First-principles data

a-InGaZnO4 (6.9 OH/nm²), band of the Si-O stretch of OH bonded to Si (mixed with the bend of OH bonded to Ga and In; bend of OH bonded to two Zn; one mode per cell) at the reacting site after the step O-SiH3* + H2O → O-SiH2(OH)* + H2 (earlier: SiH3(NiPr2) binds at O-H and loses NiPr2 as HNiPr2), cell covering 1.2 square nanometres by rev-vdW-DF2 (remark: not checked against measurements; one small patch, and a learned potential made the glass; the product may have lower forms) => infrared intensity (per cell, field normal to the surface) 9.9 km/mol
amorphous SiO2 with 4.1 OH per nm², band of the antisymmetric deformation of CH3 bonded to C (2 modes per cell) at the reacting site after the step O-H* + SiMe3(OEt) → O-SiMe2(OEt)* + CH4, 1.5 nm² cell by GGA-PBEsol (remark: not checked against measurements; one small patch, and a learned potential made the glass; the product may have lower forms; rough, from few k-points) => infrared intensity (per cell, summed over both in-plane directions) 5.6 km/mol